Simulation summary

| formula | space group | system | functional | remark | result |
|---|---|---|---|---|---|
| OH-terminated α-cristobalite SiO2(101) with 4.9 single Si-OH groups per nm² | - | band of the symmetric Al-C stretch of CH3 bonded to Al (mixed with the rock of CH3 bonded to Al; the higher in wavenumber of 2 such; one mode per cell) at the reacting site after the step O-SiMe3* + Al2Me6 → O-Al2Me5* + SiMe4 (earlier: SiMe3(NMe2) binds at O-H and loses NMe2 as HNMe2), lateral cell size 1.6 nm² | r2SCAN+rVV10 | such values missed their lab check in r2SCAN+rVV10; the product may have lower forms | harm. freq. 592 1/cm |
| the reaction Ni(CH2CHCH2)(Cp)* → Ni(CH2CCH2)(Cp)* + H* on Ni-terminated δ-Ni2Si(100) (axes b < a < c) precovered with 7.6 H per nm² | - | 1.05 nm² cell | harmonic transition-state theory on optB88-vdW//rev-vdW-DF2 | the same calculation in rev-vdW-DF2 missed its lab check on clean surfaces' barriers; the surface itself rearranges; the layer rearranges into a higher form than its reference, and a lower one may exist; only an estimate, as no saddle converged; may be too fast, as any rise to the separated fragments isn't counted | log10 of the reactive sticking coefficient at 300 °C, neglecting site blocking by the layer 0.0 |
| gaseous ScCl2Br | - | name: bromodichloroscandium | binary-encounter-Bethe (BEB) theory on G0W0 levels//ωB97X-D3(BJ) | not checked against measurements | peak value of the total electron ionisation cross-section Q_ion 14.4 Å²; position of the maximum in the electron ionisation cross-section 66 eV |
| HBr/GaN(10-10) (1.0 molecules nm⁻² adsorbed on the clean surface) | - | reaction HBr(g) → HBr(surface, split or whole), lateral cell area of 0.99 nm² | HSE06//r2SCAN+rVV10 | not checked against measurements | cumulative average reaction energy up to this coverage, starting from zero -3.06 eV |
| reaction CH* → C* + H* on Al/Cu-terminated θ-CuAl2(101) | - | - | rev-vdW-DF2 | not checked against measurements; the surface itself rearranges | ΔE of reaction with adsorbates at infinite separation 0.30 eV |
| [SbBr(OH)2(H2O)] dissolved in water | - | singlet, see-saw structure | ωB97M-V/SMD//B3LYP-D4 with 12 explicit outer waters | - | total IAO charge of the explicit outer hydration shell 0.08 e |
| W at the Σ3 (111)[1-10] symmetric tilt grain boundary (coherent twin) in fcc Ir | - | substituting for Ir, 5.21 solute atoms per nm² | LAK + Landauer transport | the same calculation in r2SCAN missed its lab check on pure metals' clean boundaries; may not be converged | ΔγGB (specific resistance change from the clean GB) 0.347 fΩ m²; areal resistance 0.446 fΩ m²; mean electron reflection probability 45.4 %; area-normalised Landauer conductance, G/A 1.016 ×10¹⁵ S/m² |
| zinc-blende BP | F-43m, no. 216 | substitutional Rh impurity at the B site (Rh_B) | DD-RSH-CAM | not converged with the cell's size; unreliable, as a larger cell changes the relaxation energy greatly | relaxation energy for electron capture in charge state +1 0.34 eV; ⟨ħω⟩ (e⁻ capture, initial q = +1) 39 meV |
| 4H-SiC | - | substitutional As impurity at the Si site complexed with a substitutional Sc impurity at the Si site (As_Si–Sc_Si), most stable configuration of each charge state | DFT (r2SCAN) | not checked against measurements | relaxation volume ΔV_rel of the 0 charge state 11.7 Å^3; strain derivative of the formation energy in charge state 0 under tensile biaxial strain in the (001) plane -354 meV/%; strain coefficient of the formation energy for uniaxial stress along [100], tension positive, charge state q = 0 -142 meV/% |
| the reaction RuO4* → RuO3* + O* on Ru(10-15) precovered with 14.8 H per nm² | - | 1.35 nm² cell | r2SCAN+rVV10//rev-vdW-DF2 | the same calculation in rev-vdW-DF2 missed its lab check on clean surfaces' barriers; the layer rearranges into a higher form than its reference, and a lower one may exist; the layer has a lower arrangement that the search missed; further bonds break past the saddle | Ea from the adsorbed reactant 0.42 eV |
| baddeleyite (ZrO2) | - | substitutional Tc impurity at the Zr site (Tc_Zr), net spin moment: 1 μB for charge +2, 2 μB for charge +1 | hybrid DFT (HSE06) | such barriers missed their lab check, and real ones can be far lower | nonradiative electron capture barrier in the Marcus approximation, charge state +2 before capture 2.44 eV |
| monoclinic HfO2 | P21/c | Nb on Hf's site next to Sr on Hf's site, charge -2, spin 1/2, about C1 symmetry, nucleus: Hf with 7 O at 2.07 to 2.26 Å, 3.43 Å from the atom with the most spin | DD-PBE0 on HSE06 geometries | - | integrated spin magnetization in the atom's Voronoi volume 0.005 electrons |
| the reaction HCOOH* → HCO* + OH* on Mo(321) precovered with 2.4 (Cp) per nm² | - | 1.67 nm² cell | optB88-vdW//rev-vdW-DF2 | the same calculation in rev-vdW-DF2 missed its lab check on clean surfaces' barriers; the layer has a lower arrangement that the search missed; any barrier to entering the layer is left out | energy of the activated complex relative to the reactant in the gas phase -1.65 eV |
| the gas-phase protolysis WHF5 + H2 → WH2F4 + HF | - | - | r2SCAN-D4//ωB97X-D3(BJ) | the same calculation in ωB97M-V missed its lab check on transition metals' reaction enthalpies | reaction enthalpy ΔHr (298 K) 99.8 kJ mol⁻¹ |
| Bi_6 on clean rutile TiO2(110) | - | prior to any reaction with the substrate | DFT (PBEsol) | the same calculation in r2SCAN+rVV10 missed its lab check; depends on the slab's thickness; the flat form isn't level | flat-lying to heaped or upright conversion energy -1.54 eV |
| amorphous phase of In-Ga-Zn-O with 1:2:1 cation stoichiometry | - | In atom (neighbours O at 2.09, 2.12, 2.13, 2.16 and 2.34 Å; nearest metal Ga at 3.06 Å; 4.86 Å from the defect) at an O vacancy holding one H (charge 0; as H on metal; the missing O was bonded to 1 In, 1 Ga and 1 Zn; nearest metals Zn at 1.7 Å, Ga at 2.0 Å, In at 2.6 Å, Ga at 3.1 Å and Ga at 3.3 Å) | DFT (r2SCAN) | a learned potential made the glass; it may ionize in a larger cell; this form is never the stable one in HSE06 | s-projected atomic spin population (PAW sphere) 0.009 electrons; p-electron spin moment of the atom within its PAW sphere 0.001 electrons; d-projected spin population within the atomic PAW sphere 0.000 electrons |
| the gas-phase protolysis In(CH3)(NH2)2 + NH3 → In(NH2)3 + CH4 | - | - | ωB97X-D3(BJ) | - | distance between the newly bonded In and N atoms in the first product 2.02 Å; Mayer bond order of the new In-N bond in the first product 1.04; first product's Hirshfeld charge on indium 0.70 e; distance between the newly bonded H and C atoms in the second product 1.10 Å; MBO(H–C) for the new bond in the second product 1.00 |
| clean GaP(110) surface | - | etch step (*Cl)2(*PH)GaCl → the surface without it + GaCl3(g) (GaCl3 leaving; once the site has reacted with 3 HCl), lateral cell area of 1.25 nm² | RPBE//r2SCAN+rVV10 | not checked against measurements | energy change of reaction through to fully separated products 0.59 eV |
| third transition state in the aqueous cleavage of the Si-H bond of Si(CH3)3-H (a cluster model of hydrogen-rich SiC or SiCO) by F⁻ | - | 3 further explicit waters, etchant at 1 mol/L, associative path; at this point: H transfer | B3LYP-D4/C-PCM | - | Si(central)–H(leaving) bond length 4.767 Å; magnitude of the imaginary vibrational frequency 1341 1/cm |
| Cu substituting for Sc at the coincidence interface of Al3Sc(111) with Ta-terminated WC-type TaN(0001) | - | one solute atom per 0.87 nm², matched at 1:4 surface cells, rotated by 0°, TaN strained by -1.6% and -1.6% | DFT (PBEsol) | not checked against measurements; an idealized interface, with no sites tried inside the TaN | minimum segregation energy over all sites, relative to a substitutional site in bulk Al3Sc (negative if bound) -0.57 eV |
| tetragonal (P42/nmc) ZrO2 with Ba on 6.25% of the cation sites and Ta on 12.5% of the cation sites | - | stress-free, one quasi-random Zr26Ta4Ba2O64 cell | DFT (r2SCAN) | the same calculation in r2SCAN+rVV10 missed its lab check; the tetragonal cell is distorted, and is tetragonal only on average | mean static relative permittivity at constant strain 32.5; smallest principal component of the clamped static dielectric tensor 30.3; intermediate principal static dielectric constant at constant strain 32.4; largest eigenvalue of the static dielectric tensor at fixed strain 34.9 |
| gaseous AsH2(NH2) | - | name: aminoarsine | binary-encounter-Bethe (BEB) theory on G0W0 levels//ωB97X-D3(BJ) | not checked against measurements | total electron ionization cross section at 12 eV 0.572 Å²; total electron ionization cross section at 15 eV 1.63 Å²; total electron ionization cross section at 20 eV 3.43 Å²; total electron ionization cross section at 30 eV 5.86 Å²; total electron ionization cross section at 50 eV 7.56 Å²; total electron ionization cross section at 70 eV 7.74 Å² |
| AlN (0001) face covered with adsorbed hydrogen | - | reaction GaH(g) → GaH* (adsorption of a growth species), H on 3 of every 4 surface atoms, 1.00 nm² slab cell | RPBE//r2SCAN+rVV10 | not checked against measurements | ΔE_ads (negative when energetically favorable) -2.10 eV |
| bare Si0.5Ge0.5(001)-2×1 | - | band of the rock of BH2 bonded to Si (one mode per cell) at the reacting site after the step BH3(g) → BH2* + H* (at the two atoms of one dimer (bare Si and bare Si)), lateral cell size 2.5 nm² | r2SCAN+rVV10 | not checked against measurements; the product may have lower forms | infrared intensity I⊥ (per cell, field perpendicular to the surface plane) 0.0 km/mol |
| a-InGaO (In:Ga = 2:1) | - | O atom (bonded to 3 In at 2.05 to 2.14 Å), defect-free quenched configuration #7 | HSE06 on r2SCAN geometries | such values missed their lab check; a learned potential made the glass | nuclear quadrupole coupling constant C_Q of ¹⁷O 5.11 MHz |
| Mg-doped 4H-SiC (P6₃mc, 1.56% of C sites substituted, 7.6×10²⁰ cm⁻³) | - | dopants neutral and periodically repeated, site with 4 Si nearest neighbours (hexagonal), cell held at the undoped r2SCAN lattice, Wyckoff site symmetry m, SOC off | TASK on r2SCAN geometries | not checked against measurements; another form is close in energy, and other methods may prefer it | doping-induced valence band edge shift (aligned at the host cores) -0.086 eV; retained spectral weight at the valence band maximum (VBM) 89 %; VBM weight on Mg 0.3 %; VB edge exchange splitting (minority spin minus majority spin) 0.023 eV; CBM energy of the doped crystal relative to the pristine CBM, after alignment at the host cores 0.100 eV; spectral weight retained by the conduction band edge 79 % |
| a-In2O3 with interstitial F | - | site-averaged value | DD-PBE0 | a learned potential made the glass; not checked against measurements; a lower hop is often missed; one hop doesn't show how mobile it is | minimum single-hop activation energy for F migration, q = -1 0.97 eV |
| β-Si3N4 | - | substitutional Tc impurity at the Si site (Tc_Si), charge +2, spin 1/2, about Cs symmetry, nucleus: Si with 4 N at 1.71 to 1.78 Å, 3.05 Å from the atom with the most spin | DD-PBE0 on HSE06 geometries | - | integrated spin magnetization in the atom's Voronoi volume 0.010 electrons |
| polar Pca2₁ phase of ZrO2 with 6.25 cat.% Sr and compensating vacancies on 3.12% of O sites | - | epitaxially strained to the (111) plane of the polar phase at +2% biaxial strain, in its own lowest-energy orientation, single Zr30Sr2O62 SQS | r2SCAN+rVV10 | not checked against measurements; the best-oriented polar phase is strongly distorted | ΔE relative to the m-phase film -22.5 meV per formula unit |
| cubic BN | - | Cr interstitial (Cr_i), uncharged | r2SCAN + T-matrix and Boltzmann transport | this method missed its lab check; may not be converged in the phonon mesh; rough, as an atom is too loosely held to be harmonic | lattice thermal conductivity (LTC) with 1 × 10^17 defects/cm^3 at T = 300 K 806 W/(m K); kL (300 K, defect conc. 1e18 cm⁻³) 758 W/(m K); lattice thermal conductivity at 300 K for a defect concentration of 1 × 10¹⁹ cm⁻³ 513 W/(m K); phononic thermal conductivity at 300 K with 1 × 10²⁰ defects per cubic centimeter 155 W/(m K) |
| Y in place of Hf at the 180° domain wall on (010) in polar orthorhombic (Pca21) Hf0.5Zr0.5O2 | - | with the tetragonal pattern kept and the polar layers in register, cations ordered in planes that alternate along c, at -1% biaxial strain across the polar axis, charge -1, defect at (0, 0, 0) of the non-polar parent's cell, one defect per 53 Å² of wall, wall moving with oxygen staying in its cation tetrahedron | r2SCAN on r2SCAN+rVV10 geometries | not checked against measurements | clean-wall barrier for an equal wall area 0.116 eV |
| a-InGaO (In:Ga = 1:2) | - | O atom (bonded to 2 In and 1 Ga; to 3 In and 1 Ga without the defect; 2.61 Å from the defect) at interstitial H (charge +1; as a hydroxyl; nearest metals Ga at 2.4 Å, In at 2.6 Å, In at 2.7 Å, In at 2.9 Å and Ga at 3.1 Å) | DFT (r2SCAN) | not checked against measurements; a learned potential made the glass; without the cell's charged background, about 0.2 eV higher per unit of positive charge; with the core hole its sign may differ | initial-state chemical shift of the O 1s binding energy from its mean in the defect-free film -0.22 eV; ΔEB(O 1s, initial state) with respect to the same site in the defect-free cell 0.09 eV |